Relaxed structures from a DFT study of the reaction N-H* + SiHMe3 → N-SiMe3* + H2 (first ligand exchange) on β-Si3N4(0001) with 6.0 NH2 and 6.0 NH per nm²

They can include metastable forms, forms that only their symmetry keeps from distorting, and reference structures, such as a clean host or a free molecule. Many lattices were held, and may come from another functional. Learned potentials proposed many of the starting structures, and made any amorphous part.

A slab (3 C, 55 H, 69 N and 46 Si atoms), relaxed in r2SCAN+rVV10 with the first 60 atoms held:
173
Lattice="13.1581 0 0 -6.5791 11.3953 0 0 0 27.5" pbc="T T F"
H 10.907 0.976 6
H 6.859 1.361 6
H 1.971 1.461 6
H 4.328 4.775 6
H 0.28 5.159 6
H 8.55 5.26 6
H -2.251 8.573 6
H 6.859 8.958 6
H 1.971 9.058 6
H 4.546 1.866 6.36
H -0.657 2.727 6.36
H 9.268 3.005 6.359
H -2.033 5.664 6.36
H 5.922 6.525 6.36
H 2.69 6.803 6.359
H 4.546 9.463 6.36
H -0.657 10.323 6.36
H -3.89 10.602 6.359
N 8.772 0 7.197
Si 10.487 0.212 7.197
Si 7.731 1.378 7.197
Si 1.52 2.207 7.197
N -0.203 2.392 7.197
N 4.609 2.426 7.197
N 8.752 2.779 7.197
N 2.193 3.798 7.197
Si 3.908 4.011 7.197
Si 1.152 5.177 7.197
Si 8.099 6.006 7.197
N -1.97 6.225 7.197
N 6.376 6.19 7.197
N 2.173 6.577 7.197
N -4.386 7.597 7.197
Si -2.672 7.809 7.197
Si 7.731 8.975 7.197
Si 1.52 9.804 7.197
N -0.203 9.989 7.197
N 4.609 10.023 7.197
N -4.406 10.375 7.197
N 4.386 0 8.649
N 10.985 1.02 8.649
N 1.97 1.372 8.649
N 6.782 1.406 8.649
Si 5.059 1.591 8.649
Si -1.152 2.42 8.649
Si 9.251 3.586 8.649
N -2.193 3.798 8.649
N 4.406 4.818 8.649
N 0.203 5.205 8.649
N 8.549 5.171 8.649
Si -1.52 5.39 8.649
Si 5.427 6.218 8.649
Si 2.672 7.384 8.649
N 4.386 7.597 8.649
N -2.173 8.617 8.649
N 1.97 8.969 8.649
N 6.782 9.003 8.649
Si 5.059 9.188 8.649
Si -1.152 10.017 8.649
Si -3.908 11.183 8.649
N 8.772 0 10.132
Si 10.493 0.2 10.102
Si 7.738 1.39 10.101
Si 1.506 2.208 10.102
N -0.219 2.391 10.094
N 4.617 2.413 10.094
N 8.76 2.792 10.094
N 2.193 3.798 10.13
Si 3.913 3.998 10.101
Si 1.159 5.189 10.101
Si 8.085 6.007 10.101
N -1.963 6.212 10.094
N 6.36 6.191 10.094
N 2.181 6.59 10.094
N -4.386 7.598 10.132
Si -2.665 7.798 10.102
Si 7.738 8.988 10.102
Si 1.505 9.805 10.1
N -0.219 9.989 10.094
N 4.617 10.01 10.095
N -4.399 10.39 10.095
N 4.385 0 11.647
N 10.991 1.003 11.556
N 1.952 1.376 11.556
N 6.794 1.421 11.555
Si 5.075 1.587 11.556
Si -1.162 2.408 11.556
Si 9.247 3.602 11.555
N -2.193 3.798 11.647
N 4.412 4.8 11.553
N 0.214 5.219 11.554
N 8.532 5.175 11.555
Si -1.505 5.385 11.555
Si 5.416 6.206 11.556
Si 2.667 7.399 11.556
N 4.386 7.596 11.649
N -2.167 8.6 11.556
N 1.951 8.972 11.555
N 6.794 9.017 11.556
Si 5.074 9.184 11.557
Si -1.164 10.007 11.556
Si -3.913 11.198 11.557
N -0.157 2.419 12.938
N 4.564 2.451 12.938
N 8.754 2.727 12.938
N -2.019 6.249 12.937
N 6.423 6.219 12.937
N 2.175 6.521 12.94
N -0.158 10.022 12.937
N 4.56 10.049 12.938
N -4.406 10.322 12.94
Si 10.477 0.228 13.018
Si 7.723 1.367 13.017
Si 1.538 2.209 13.018
Si 3.898 4.024 13.016
Si 1.142 5.157 13.016
Si 8.117 6.008 13.017
Si -2.681 7.824 13.019
Si 7.723 8.96 13.019
Si 1.537 9.812 13.012
N 8.772 0.004 13.18
N 2.194 3.799 13.175
N -4.386 7.598 13.182
H 4.138 1.819 13.618
H 9.515 2.676 13.617
H -0.491 3.105 13.618
H -2.445 5.616 13.616
H 2.951 6.444 13.601
H 6.085 6.901 13.618
H 4.136 9.418 13.619
H -3.647 10.275 13.622
H -0.493 10.709 13.615
N 10.916 1.133 14.424
N 6.721 1.295 14.424
N 2.105 1.384 14.426
N 4.334 4.933 14.415
N 0.138 5.079 14.418
N 8.678 5.175 14.424
N -2.236 8.724 14.425
N 6.717 8.885 14.424
N 2.1 8.966 14.411
H -0.545 5.815 14.543
H 1.807 8.001 14.489
H -1.255 8.941 14.545
H 1.792 0.433 14.569
H 11.896 1.346 14.552
H 6.047 2.037 14.552
H 8.37 4.221 14.552
H 5.312 5.144 14.56
H 6.046 9.63 14.554
H 10.489 0.806 15.281
H 7.218 1.091 15.281
H 2.053 1.928 15.278
H 3.869 4.659 15.27
H 0.637 4.882 15.276
H 8.608 5.708 15.281
H -2.65 8.39 15.286
H 7.211 8.676 15.282
H 1.984 9.463 15.285
H 3.735 7.467 15.938
H 0.558 7.366 16.266
H 2.277 4.926 16.81
C 3.807 7.201 16.996
H 4.738 6.642 17.132
C 0.731 7.13 17.32
Si 2.338 6.208 17.582
H 3.892 8.129 17.572
H -0.122 6.539 17.669
H 0.732 8.071 17.879
C 2.525 5.769 19.391
H 3.445 5.206 19.569
H 1.688 5.16 19.744
H 2.564 6.672 20.008

A slab (3 C, 53 H, 69 N and 46 Si atoms), relaxed in r2SCAN+rVV10 with the first 60 atoms held:
171
Lattice="13.1581 0 0 -6.5791 11.3953 0 0 0 27.5" pbc="T T F"
H 10.907 0.976 6
H 6.859 1.361 6
H 1.971 1.461 6
H 4.328 4.775 6
H 0.28 5.159 6
H 8.55 5.26 6
H -2.251 8.573 6
H 6.859 8.958 6
H 1.971 9.058 6
H 4.546 1.866 6.36
H -0.657 2.727 6.36
H 9.269 3.005 6.359
H -2.033 5.664 6.36
H 5.922 6.525 6.36
H 2.689 6.803 6.359
H 4.546 9.463 6.36
H -0.657 10.323 6.36
H -3.89 10.602 6.359
N 8.772 0 7.197
Si 10.487 0.212 7.197
Si 7.731 1.379 7.197
Si 1.52 2.207 7.197
N -0.203 2.392 7.197
N 4.609 2.426 7.197
N 8.752 2.779 7.197
N 2.193 3.798 7.197
Si 3.908 4.011 7.197
Si 1.152 5.177 7.197
Si 8.099 6.006 7.197
N -1.97 6.225 7.197
N 6.376 6.191 7.197
N 2.173 6.577 7.197
N -4.386 7.597 7.197
Si -2.672 7.809 7.197
Si 7.731 8.975 7.197
Si 1.52 9.804 7.197
N -0.203 9.989 7.197
N 4.609 10.023 7.197
N -4.406 10.375 7.197
N 4.386 0 8.649
N 10.985 1.02 8.649
N 1.97 1.372 8.649
N 6.783 1.406 8.649
Si 5.059 1.591 8.649
Si -1.152 2.42 8.649
Si 9.251 3.586 8.649
N -2.193 3.799 8.649
N 4.406 4.818 8.649
N 0.203 5.205 8.649
N 8.549 5.171 8.649
Si -1.52 5.389 8.649
Si 5.427 6.218 8.649
Si 2.672 7.384 8.649
N 4.386 7.597 8.649
N -2.173 8.617 8.649
N 1.97 8.969 8.649
N 6.782 9.003 8.649
Si 5.059 9.188 8.649
Si -1.152 10.017 8.649
Si -3.908 11.183 8.649
Si 10.492 0.199 10.102
Si 7.739 1.389 10.101
Si 1.505 2.207 10.102
N -0.22 2.389 10.095
N 4.617 2.414 10.092
N 8.761 2.79 10.092
N 2.193 3.798 10.132
Si 3.914 3.998 10.1
Si 1.159 5.189 10.1
Si 8.086 6.007 10.101
N -1.962 6.211 10.093
N 6.361 6.191 10.094
N 2.181 6.591 10.093
N -4.385 7.597 10.132
Si -2.663 7.798 10.102
Si 7.739 8.987 10.101
Si 1.505 9.801 10.107
N -0.219 9.989 10.093
N 4.618 10.009 10.095
N -4.399 10.389 10.093
N 2.193 11.392 10.137
N 4.384 0.002 11.639
N 10.989 0.998 11.559
N 1.948 1.373 11.555
N 6.795 1.424 11.553
Si 5.076 1.587 11.552
Si -1.165 2.404 11.557
Si 9.246 3.599 11.553
N 10.965 3.796 11.645
N 4.413 4.801 11.554
N 0.214 5.219 11.553
N 8.532 5.173 11.553
Si -1.506 5.383 11.554
Si 5.419 6.206 11.555
Si 2.669 7.401 11.552
N 4.388 7.598 11.649
N -2.163 8.599 11.556
N 1.941 8.97 11.569
N 6.796 9.018 11.556
Si 5.077 9.185 11.557
Si -1.164 10.01 11.553
Si -3.912 11.198 11.553
N -0.158 2.419 12.938
N 4.554 2.449 12.931
N 8.756 2.722 12.933
N -2.017 6.247 12.935
N 6.426 6.221 12.936
N 2.199 6.496 12.931
N -0.164 10.042 12.934
N 4.555 10.049 12.94
N -4.398 10.32 12.936
Si 10.47 0.229 13.025
Si 7.718 1.367 13.021
Si 1.535 2.202 13.019
Si 3.895 4.019 13.012
Si 1.141 5.148 13.013
Si 8.121 6.006 13.017
Si -2.675 7.822 13.018
Si 7.732 8.958 13.014
Si 1.525 9.812 13.041
N 8.767 0.003 13.203
N 2.192 3.791 13.18
N -4.38 7.595 13.179
H 4.133 1.814 13.611
H 9.515 2.676 13.615
H -0.496 3.1 13.62
H -2.438 5.615 13.617
H 2.989 6.385 13.572
H 6.094 6.911 13.612
H 4.161 9.408 13.627
H -3.637 10.273 13.616
H -0.51 10.723 13.612
H 1.843 7.897 14.16
N 10.913 1.139 14.423
N 6.696 1.323 14.407
N 2.099 1.371 14.424
N 4.336 4.932 14.416
N 0.137 5.09 14.416
N 8.681 5.172 14.422
N -2.226 8.721 14.424
N 1.974 8.884 14.411
N 6.728 8.884 14.417
H 6.029 2.074 14.517
H 5.318 5.145 14.533
H -0.529 5.843 14.532
H -1.242 8.93 14.543
H 1.792 0.417 14.555
H 11.891 1.35 14.568
H 8.372 4.218 14.553
H 6.065 9.634 14.555
H 10.452 0.867 15.281
H 7.146 1.081 15.278
H 2.03 1.905 15.281
H 3.926 4.591 15.277
H 0.639 4.914 15.277
H 8.62 5.704 15.28
H -2.642 8.389 15.285
H 7.217 8.665 15.276
Si 2.216 9.066 16.103
H 4.47 10.138 16.121
H 4.599 8.378 16.162
H 8.399 0.089 16.515
H 2.105 6.632 16.5
C 4.028 9.23 16.546
H 0.282 10.599 16.51
H 0.506 7.358 16.701
C 1.33 10.553 16.819
C 1.573 7.501 16.903
H 4.167 9.272 17.632
H 1.36 10.518 17.913
H 1.717 7.507 17.988

A slab (3 C, 53 H, 69 N and 46 Si atoms), relaxed in r2SCAN+rVV10 with the first 60 atoms held:
171
Lattice="13.1581 0 0 -6.5791 11.3953 0 0 0 27.5" pbc="T T F"
H 10.907 0.976 6
H 6.859 1.361 6
H 1.971 1.461 6
H 4.328 4.775 6
H 0.28 5.159 6
H 8.55 5.26 6
H -2.251 8.573 6
H 6.859 8.958 6
H 1.971 9.058 6
H 4.546 1.866 6.36
H -0.657 2.727 6.36
H 9.269 3.005 6.359
H -2.033 5.664 6.36
H 5.922 6.525 6.36
H 2.689 6.803 6.359
H 4.546 9.463 6.36
H -0.657 10.323 6.36
H -3.89 10.602 6.359
N 8.772 0 7.197
Si 10.487 0.212 7.197
Si 7.731 1.379 7.197
Si 1.52 2.207 7.197
N -0.203 2.392 7.197
N 4.609 2.426 7.197
N 8.752 2.779 7.197
N 2.193 3.798 7.197
Si 3.908 4.011 7.197
Si 1.152 5.177 7.197
Si 8.099 6.006 7.197
N -1.97 6.225 7.197
N 6.376 6.191 7.197
N 2.173 6.577 7.197
N -4.386 7.597 7.197
Si -2.672 7.809 7.197
Si 7.731 8.975 7.197
Si 1.52 9.804 7.197
N -0.203 9.989 7.197
N 4.609 10.023 7.197
N -4.406 10.375 7.197
N 4.386 0 8.649
N 10.985 1.02 8.649
N 1.97 1.372 8.649
N 6.783 1.406 8.649
Si 5.059 1.591 8.649
Si -1.152 2.42 8.649
Si 9.251 3.586 8.649
N -2.193 3.799 8.649
N 4.406 4.818 8.649
N 0.203 5.205 8.649
N 8.549 5.171 8.649
Si -1.52 5.389 8.649
Si 5.427 6.218 8.649
Si 2.672 7.384 8.649
N 4.386 7.597 8.649
N -2.173 8.617 8.649
N 1.97 8.969 8.649
N 6.782 9.003 8.649
Si 5.059 9.188 8.649
Si -1.152 10.017 8.649
Si -3.908 11.183 8.649
Si 10.493 0.2 10.101
Si 7.739 1.388 10.103
Si 1.506 2.208 10.101
N -0.219 2.392 10.092
N 4.618 2.413 10.094
N 8.761 2.79 10.093
N 2.193 3.799 10.133
Si 3.915 3.998 10.101
Si 1.159 5.189 10.101
Si 8.086 6.007 10.101
N -1.962 6.212 10.094
N 6.361 6.19 10.093
N 2.182 6.591 10.092
N -4.386 7.597 10.132
Si -2.664 7.798 10.101
Si 7.738 8.987 10.101
Si 1.505 9.801 10.108
N -0.219 9.989 10.094
N 4.616 10.009 10.095
N -4.4 10.389 10.093
N 2.193 11.392 10.136
N 4.383 0.001 11.641
N 10.994 0.999 11.554
N 1.952 1.375 11.553
N 6.796 1.42 11.557
Si 5.077 1.585 11.554
Si -1.163 2.409 11.553
Si 9.246 3.6 11.555
N -2.193 3.798 11.645
N 4.416 4.798 11.555
N 0.216 5.223 11.555
N 8.53 5.173 11.555
Si -1.506 5.386 11.556
Si 5.419 6.205 11.554
Si 2.671 7.401 11.55
N 4.388 7.597 11.646
N -2.166 8.6 11.554
N 1.942 8.968 11.569
N 6.793 9.019 11.556
Si 5.074 9.185 11.556
Si -1.164 10.009 11.554
Si -3.913 11.198 11.554
N -0.15 2.435 12.928
N 4.566 2.446 12.939
N 8.756 2.723 12.937
N 6.423 6.22 12.936
N -2.019 6.252 12.936
N 2.206 6.498 12.932
N -0.163 10.042 12.935
N 4.551 10.047 12.939
N -4.403 10.321 12.936
Si 10.475 0.232 13.02
Si 7.723 1.364 13.023
Si 1.541 2.207 13.016
Si 3.904 4.018 13.016
Si 1.148 5.151 13.013
Si 8.117 6.007 13.018
Si -2.684 7.825 13.015
Si 7.724 8.96 13.017
Si 1.528 9.812 13.04
N 8.773 0.001 13.198
N 2.2 3.794 13.182
N 8.77 7.597 13.179
H 4.143 1.813 13.619
H 9.521 2.668 13.612
H -0.486 3.122 13.605
H -2.442 5.619 13.617
H 3.001 6.38 13.566
H 6.086 6.904 13.616
H 4.142 9.411 13.623
H -3.64 10.267 13.613
H -0.507 10.724 13.613
H 1.884 7.895 14.137
N 10.942 1.163 14.393
N 6.722 1.298 14.431
N 2.099 1.371 14.42
N 4.341 4.932 14.416
N 0.144 5.095 14.416
N 8.681 5.174 14.422
N -2.244 8.737 14.411
N 1.991 8.882 14.409
N 6.717 8.895 14.423
H 1.795 0.414 14.544
H 11.923 1.394 14.473
H 8.382 4.217 14.55
H -0.526 5.841 14.545
H -1.266 8.959 14.532
H 6.059 9.655 14.545
H 6.054 2.046 14.563
H 5.321 5.144 14.553
H 10.559 0.853 15.274
H 7.22 1.087 15.286
H 2.03 1.899 15.281
H 3.895 4.642 15.276
H 0.627 4.872 15.276
H 8.617 5.704 15.282
H -2.661 8.425 15.278
H 7.218 8.703 15.281
Si 1.949 9.031 16.122
H 3.644 7.247 16.432
H -0.27 10.159 16.36
H 4.02 10.398 16.355
H 9.147 0.022 16.459
H 2.009 6.583 16.481
H -0.407 8.417 16.636
C 2.998 10.451 16.741
C 2.629 7.427 16.804
C 0.226 9.293 16.814
H 3.051 10.426 17.834
H 2.656 7.424 17.898
H 0.26 9.461 17.896

A slab (3 C, 53 H, 69 N and 46 Si atoms), relaxed in r2SCAN+rVV10 with the first 60 atoms held:
171
Lattice="13.1581 0 0 -6.5791 11.3953 0 0 0 27.5" pbc="T T F"
H 10.907 0.976 6
H 6.859 1.361 6
H 1.971 1.461 6
H 4.328 4.775 6
H 0.28 5.159 6
H 8.55 5.26 6
H -2.251 8.573 6
H 6.859 8.958 6
H 1.971 9.058 6
H 4.546 1.866 6.36
H -0.657 2.727 6.36
H 9.269 3.005 6.359
H -2.033 5.664 6.36
H 5.922 6.525 6.36
H 2.689 6.803 6.359
H 4.546 9.463 6.36
H -0.657 10.323 6.36
H -3.89 10.602 6.359
N 8.772 0 7.197
Si 10.487 0.212 7.197
Si 7.731 1.379 7.197
Si 1.52 2.207 7.197
N -0.203 2.392 7.197
N 4.609 2.426 7.197
N 8.752 2.779 7.197
N 2.193 3.798 7.197
Si 3.908 4.011 7.197
Si 1.152 5.177 7.197
Si 8.099 6.006 7.197
N -1.97 6.225 7.197
N 6.376 6.191 7.197
N 2.173 6.577 7.197
N -4.386 7.597 7.197
Si -2.672 7.809 7.197
Si 7.731 8.975 7.197
Si 1.52 9.804 7.197
N -0.203 9.989 7.197
N 4.609 10.023 7.197
N -4.406 10.375 7.197
N 4.386 0 8.649
N 10.985 1.02 8.649
N 1.97 1.372 8.649
N 6.783 1.406 8.649
Si 5.059 1.591 8.649
Si -1.152 2.42 8.649
Si 9.251 3.586 8.649
N -2.193 3.799 8.649
N 4.406 4.818 8.649
N 0.203 5.205 8.649
N 8.549 5.171 8.649
Si -1.52 5.389 8.649
Si 5.427 6.218 8.649
Si 2.672 7.384 8.649
N 4.386 7.597 8.649
N -2.173 8.617 8.649
N 1.97 8.969 8.649
N 6.782 9.003 8.649
Si 5.059 9.188 8.649
Si -1.152 10.017 8.649
Si -3.908 11.183 8.649
Si 10.492 0.2 10.103
Si 7.739 1.389 10.101
Si 1.505 2.207 10.102
N -0.22 2.389 10.095
N 4.617 2.414 10.092
N 8.761 2.79 10.092
N 2.193 3.798 10.133
Si 3.914 3.998 10.1
Si 1.159 5.189 10.101
Si 8.086 6.007 10.101
N -1.962 6.211 10.093
N 6.361 6.191 10.093
N 2.181 6.591 10.094
N -4.385 7.597 10.132
Si -2.663 7.798 10.102
Si 7.739 8.987 10.1
Si 1.505 9.801 10.108
N -0.219 9.989 10.093
N 4.617 10.009 10.095
N -4.399 10.389 10.093
N 2.193 11.392 10.137
N 4.384 0.002 11.639
N 10.99 0.997 11.559
N 1.948 1.373 11.555
N 6.795 1.423 11.553
Si 5.076 1.586 11.552
Si -1.164 2.405 11.557
Si 9.247 3.599 11.553
N -2.193 3.796 11.644
N 4.413 4.801 11.554
N 0.215 5.219 11.553
N 8.532 5.172 11.553
Si -1.506 5.383 11.553
Si 5.419 6.206 11.555
Si 2.669 7.401 11.553
N 4.388 7.597 11.649
N -2.163 8.599 11.555
N 1.941 8.97 11.57
N 6.796 9.019 11.556
Si 5.077 9.185 11.556
Si -1.164 10.009 11.554
Si -3.912 11.198 11.553
N -0.158 2.42 12.938
N 4.553 2.448 12.931
N 8.758 2.721 12.933
N -2.017 6.247 12.935
N 6.425 6.22 12.936
N 2.198 6.497 12.932
N -0.164 10.041 12.934
N 4.555 10.048 12.94
N -4.397 10.32 12.935
Si 10.47 0.228 13.025
Si 7.718 1.367 13.021
Si 1.535 2.203 13.019
Si 3.895 4.019 13.012
Si 1.142 5.149 13.014
Si 8.121 6.005 13.016
Si -2.675 7.822 13.018
Si 7.733 8.957 13.014
Si 1.525 9.812 13.043
N 8.767 0.002 13.203
N 2.192 3.791 13.18
N -4.38 7.594 13.178
H 4.134 1.813 13.612
H 9.517 2.674 13.615
H -0.497 3.099 13.621
H -2.438 5.614 13.617
H 2.988 6.388 13.575
H 6.094 6.91 13.613
H 4.16 9.407 13.626
H -3.637 10.273 13.616
H -0.511 10.72 13.614
H 1.836 7.899 14.171
N 10.916 1.136 14.424
N 6.696 1.326 14.407
N 2.098 1.371 14.424
N 4.337 4.93 14.417
N 0.138 5.093 14.417
N 8.682 5.171 14.421
N -2.227 8.721 14.424
N 1.975 8.886 14.415
N 6.728 8.886 14.415
H 6.028 2.077 14.511
H 5.32 5.142 14.533
H -0.528 5.845 14.532
H -1.244 8.93 14.543
H 6.063 9.635 14.548
H 1.791 0.416 14.554
H 11.894 1.349 14.565
H 8.373 4.217 14.552
H 10.461 0.858 15.282
H 7.147 1.095 15.28
H 2.029 1.903 15.282
H 3.929 4.587 15.277
H 0.641 4.918 15.279
H 8.624 5.703 15.279
H -2.643 8.389 15.284
H 7.215 8.674 15.277
H 4.609 8.35 16.13
Si 2.236 9.078 16.105
H 4.509 10.113 16.129
H 8.464 0.113 16.473
H 2.069 6.648 16.53
C 4.054 9.203 16.536
H 0.335 10.644 16.534
H 0.491 7.418 16.736
C 1.392 10.591 16.812
C 1.563 7.536 16.927
H 4.2 9.219 17.621
H 1.454 10.581 17.906
H 1.716 7.551 18.01

A slab (3 C, 53 H, 69 N and 46 Si atoms), relaxed in r2SCAN+rVV10 with the first 60 atoms held:
171
Lattice="13.1581 0 0 -6.5791 11.3953 0 0 0 27.5" pbc="T T F"
H 10.907 0.976 6
H 6.859 1.361 6
H 1.971 1.461 6
H 4.328 4.775 6
H 0.28 5.159 6
H 8.55 5.26 6
H -2.251 8.573 6
H 6.859 8.958 6
H 1.971 9.058 6
H 4.546 1.866 6.36
H -0.657 2.727 6.36
H 9.268 3.005 6.359
H -2.033 5.664 6.36
H 5.922 6.525 6.36
H 2.69 6.803 6.359
H 4.546 9.463 6.36
H -0.657 10.323 6.36
H -3.89 10.602 6.359
N 8.772 0 7.197
Si 10.487 0.212 7.197
Si 7.731 1.378 7.197
Si 1.52 2.207 7.197
N -0.203 2.392 7.197
N 4.609 2.426 7.197
N 8.752 2.779 7.197
N 2.193 3.798 7.197
Si 3.908 4.011 7.197
Si 1.152 5.177 7.197
Si 8.099 6.006 7.197
N -1.97 6.225 7.197
N 6.376 6.19 7.197
N 2.173 6.577 7.197
N -4.386 7.597 7.197
Si -2.672 7.809 7.197
Si 7.731 8.975 7.197
Si 1.52 9.804 7.197
N -0.203 9.989 7.197
N 4.609 10.023 7.197
N -4.406 10.375 7.197
N 4.386 0 8.649
N 10.985 1.02 8.649
N 1.97 1.372 8.649
N 6.782 1.406 8.649
Si 5.059 1.591 8.649
Si -1.152 2.42 8.649
Si 9.251 3.586 8.649
N -2.193 3.798 8.649
N 4.406 4.818 8.649
N 0.203 5.205 8.649
N 8.549 5.171 8.649
Si -1.52 5.39 8.649
Si 5.427 6.218 8.649
Si 2.672 7.384 8.649
N 4.386 7.597 8.649
N -2.173 8.617 8.649
N 1.97 8.969 8.649
N 6.782 9.003 8.649
Si 5.059 9.188 8.649
Si -1.152 10.017 8.649
Si -3.908 11.183 8.649
Si 10.492 0.2 10.103
Si 7.738 1.389 10.102
Si 1.504 2.207 10.102
N -0.22 2.389 10.095
N 4.617 2.414 10.093
N 8.761 2.79 10.093
N 2.192 3.798 10.133
Si 3.914 3.998 10.1
Si 1.159 5.189 10.101
Si 8.086 6.007 10.101
N -1.962 6.211 10.094
N 6.361 6.191 10.094
N 2.181 6.591 10.094
N -4.385 7.597 10.132
Si -2.664 7.798 10.102
Si 7.739 8.987 10.101
Si 1.505 9.801 10.108
N -0.219 9.989 10.093
N 4.618 10.009 10.096
N -4.399 10.389 10.093
N 2.193 11.393 10.137
N 4.384 0.002 11.639
N 10.989 0.998 11.559
N 1.948 1.373 11.555
N 6.795 1.424 11.554
Si 5.076 1.586 11.552
Si -1.165 2.405 11.557
Si 9.246 3.6 11.554
N 10.965 3.796 11.645
N 4.412 4.801 11.555
N 0.214 5.219 11.553
N 8.532 5.173 11.554
Si -1.506 5.383 11.554
Si 5.418 6.206 11.555
Si 2.669 7.401 11.553
N 4.388 7.598 11.65
N -2.163 8.599 11.556
N 1.942 8.97 11.569
N 6.796 9.018 11.556
Si 5.077 9.185 11.556
Si -1.164 10.009 11.554
Si -3.911 11.199 11.553
N -0.159 2.419 12.938
N 4.553 2.448 12.931
N 8.756 2.723 12.934
N -2.016 6.248 12.936
N 6.425 6.22 12.936
N 2.198 6.496 12.931
N -0.164 10.041 12.934
N 4.556 10.049 12.939
N -4.397 10.32 12.936
Si 10.47 0.229 13.025
Si 7.718 1.367 13.022
Si 1.534 2.203 13.019
Si 3.895 4.019 13.012
Si 1.142 5.149 13.014
Si 8.121 6.006 13.017
Si -2.675 7.822 13.018
Si 7.733 8.958 13.014
Si 1.526 9.813 13.041
N 8.767 0.003 13.203
N 2.192 3.791 13.181
N -4.38 7.595 13.179
H 4.133 1.814 13.611
H 9.515 2.678 13.616
H -0.498 3.099 13.621
H -2.437 5.615 13.618
H 2.987 6.388 13.574
H 6.093 6.909 13.613
H 4.163 9.408 13.626
H -3.636 10.272 13.615
H -0.511 10.72 13.613
H 1.836 7.899 14.168
N 10.916 1.135 14.425
N 6.697 1.325 14.408
N 2.097 1.37 14.425
N 4.337 4.929 14.418
N 0.139 5.092 14.417
N 8.679 5.172 14.423
N -2.226 8.721 14.425
N 1.974 8.886 14.413
N 6.729 8.886 14.417
H 6.029 2.075 14.515
H 5.32 5.139 14.535
H -0.526 5.845 14.537
H -1.243 8.926 14.548
H 1.791 0.415 14.553
H 11.895 1.344 14.569
H 8.368 4.219 14.556
H 6.067 9.636 14.554
H 10.458 0.858 15.282
H 7.147 1.089 15.281
H 2.025 1.902 15.283
H 3.929 4.583 15.277
H 0.64 4.911 15.278
H 8.62 5.706 15.28
H -2.647 8.391 15.284
H 7.217 8.669 15.276
H 4.608 8.351 16.138
Si 2.232 9.075 16.102
H 4.501 10.114 16.122
H 8.456 0.109 16.479
H 2.071 6.645 16.519
C 4.049 9.205 16.535
H 0.329 10.637 16.528
H 0.489 7.409 16.722
C 1.384 10.584 16.812
C 1.56 7.529 16.917
H 4.193 9.231 17.621
H 1.441 10.569 17.905
H 1.71 7.541 18.001
